First-principles data

r2SCAN+rVV10 gives the (010) surface of Pb3S2Se in P21/m (12.0 Å film) (remark: doubtful: it includes the strain energy of another functional's geometry) a surface formation energy of 0.31 J m⁻².

r2SCAN+SOC predicts that an AlAu(100) slab in No. 62 (15.5 Å slab) has a surface formation energy of 1.21 J m⁻².

HSE06 hybrid DFT gives a Rh$_{3}$Ru$_{4}$(0001) slab in No. 176 (4.3 Å slab) (remark: doubtful: it includes the strain energy of another functional's geometry) a surface formation energy of 2.54 J m⁻².

HSE06 hybrid DFT gives a Pb$_{2}$MgSSe$_{2}$(11-20) slab in No. 156 (8.2 Å slab) a surface formation energy of 0.22 J m⁻².